Computed values

We ran rVV10 on NbSeTe (P-6m2, hexagonal) (ordered, space group P-6m2, 30% unlike pairs) (remark: doubtful: it includes the strain energy of another functional's geometry) and found that its configurational energy relative to the ordered P-6m2 structure containing 35% unlike pairs is 5.056 meV atom⁻¹.
When ordered Mg0.625Hg0.375 (P6_3/mcm, hexagonal) ([1-100], [11-20] shear strain component = +4.5%) is calculated with revTPSS, the theoretical VBM–CBM gap is 0.00 eV. As measured, unstrained Mg0.625Hg0.375 (hP16 (Mn5Si3 type), P63/mcm) has a band gap of 0 eV (a metal, no gap).
We ran PBEsol on Ti4In2CO (P-3m1) (-1% biaxial strain in the (0001) plane) and found that its (0001) out-of-plane strain is 0.751 %.
We ran GLLB-SC on Cd2ZnSeTe2 (Imm2, orthorhombic) (under biaxial strain of +1% in the (100) plane) and found that its direction-averaged hole mass m_h (harmonic mean) is 0.193 m₀.